| Formula | Case | Theory | Remark | E_ads (negative for stable adsorption) [eV] |
|---|---|---|---|---|
| benzene adsorbed on fluorinated monoclinic HfO2(-111), with 18.3 F per nm² | molecularly adsorbed at 0.76 per nm² | r2SCAN+rVV10 | not checked against measurements; the surface is metastable, as it has a lower form | -0.57 |
| TaCl5 adsorbed on bare α-quartz SiO2(0001) with siloxane-bridge termination | molecularly adsorbed at 0.70 per nm² | HSE06-D3//r2SCAN+rVV10 | not checked against measurements | -0.62 |